Calculated properties

Task: estimate the vdW-DF-C09 result for BaMnSO [P21/m] (on the lattice of BaCoSO).
Answer: largest spin moment on one atom 4.048 μB

Task: estimate the rSCAN result for HfZr3Ga4Sb4 [I4mm, No. 107] (remark: doubtful: it includes the strain energy of another functional's geometry).
Answer: formation energy -0.48 eV per atom